Simulation summary

## one W atom on free-standing monolayer 1H-MoSe2 with a vacancy of one Mo and three of its Se neighbours (cut from the upper face), at the transition state for passing through
r2SCAN+rVV10 results
height above the sheet's mid-plane: -1.25 Å
Bader charge of W: 0.81 e
Hirshfeld moment of W: 0.67 μB
net spin moment: 2 μB
shortest W-Se distance: 2.38 Å
shortest W-Mo distance: 2.52 Å

## polar o-ZrO2 co-doped on the cation sublattice with Y (6.25%) and Nb (6.25%), film orientation (001), biaxial strain 0%, one Zr28Y2Nb2O64 SQS, switching path: uniform, via Pbcm, oxygen through the cation planes
r2SCAN results
remark: the same calculation in r2SCAN+rVV10 missed its lab check; real films switch at far lower fields
intrinsic coercive field from the path's steepest slope (forward): 14.6 MV/cm
intrinsic coercive field from the path's steepest slope (backward): 14.6 MV/cm

## polar orthorhombic ZrO2, sulfur-for-oxygen substitution, Wyckoff 4a site, coordinated by 3 Zr and 1 O, mean neighbour distance 2.23 Å
r2SCAN with HSE06 band edges results
zero phonon line (electron capture at charge +2): 3.31 eV
relaxation energy (electron capture at charge +2): 2.62 eV
mean phonon energy (electron capture at charge +2): 40 meV
lower bound on the Huang Rhys factor (electron capture at charge +2): 65.8
classical barrier to nonradiative capture (electron capture at charge +2): 0.04 eV

## amorphous Ga2O3, O atom (bonded to 3 Ga; 2.75 Å from the defect) at interstitial H (charge +1; as a hydroxyl; nearest metals Ga at 2.4 Å, Ga at 2.5 Å, Ga at 3.0 Å, Ga at 3.3 Å and Ga at 3.4 Å)
r2SCAN results
remark: such values missed their lab check; a learned potential made the glass; the sign means little, as η is near 1
quadrupole coupling C_Q of ¹⁷O: -4.94 MHz
field-gradient asymmetry η: 0.99

## As dangling bond (backed by one As, one Ga and one In) with O in place of the As near the interface of Al2O3 on As-terminated In0.5Ga0.5As(001), at a depth of 0.9 Å in In0.5Ga0.5As, measured from interface 1 between its upper As-terminated (001) face and Al2O3
HISS results
remark: one site in one model; includes a wider rearrangement of the stack; the same calculation in HSE06 missed its lab check
transition level above valence band of In0.5Ga0.5As (0/-2): 0.33 eV

## tetragonal CuAl2 [I4/mcm], Al excess of 0.2 at.%
RPBE + dilute-defect thermodynamics results
remark: the same calculation in r2SCAN missed its lab check on diffusion in compounds; a lower path may exist
effective activation energy at 300 °C of diffusion by the Cu antisite-vacancy pair, formation plus migration (along c): 2.95 eV

## OH-terminated amorphous SiO2 (4.1 OH nm⁻²), reaction O-H* + Ru(acac)2(CO)2 → O-Ru(acac)(CO)2* + Hacac (Ru(acac)2(CO)2 = bis(acetylacetonato)dicarbonylruthenium) at a full inhibitor layer of bis(dimethylamino)dimethylsilane (bound by SiMe2(NMe2)2 + H* → SiC4H12N* + C2H7N; 2.1 per nm²), lateral cell area 1.45 nm², under 10 Pa of gas
transition-state theory on HSE06-D3(BJ)//r2SCAN+rVV10 results
remark: not checked against measurements; a structure isn't fully relaxed; from a constrained structure, not a true saddle; one patch of a glass that a learned potential made; the slab has a lower form; the top may be a constrained point on the way into the layer; with estimated vibrations
log10 of the net rate per site in s⁻¹, ignoring competing reactions (150 °C): -25.1
log10 of the net rate per site in s⁻¹, ignoring competing reactions (250 °C): -21.1
log10 of the net rate per site in s⁻¹, ignoring competing reactions (350 °C): -18.3

## bare Ir(111), reaction Ru(tmm)(CO)3 → Ru(tmm)(CO)2* + CO* (Ru(tmm)(CO)3 = tricarbonyl(trimethylenemethane)ruthenium), 1.02 nm² cell
r2SCAN+rVV10 results
Ru-C distance at the transition state (a bond that the reaction breaks): 2.91 Å
lower bound on the transition state's imaginary frequency: 72 cm-1